{"formula": "elementary step CH₂C(C)CH* + * → CH₂C(C)C* + H* on Ru(101̄5)", "xc": "r2SCAN+rVV10//rev-vdW-DF2", "remark": "not checked against measurements", "reaction energy (each species adsorbed separately) [eV]": -0.21}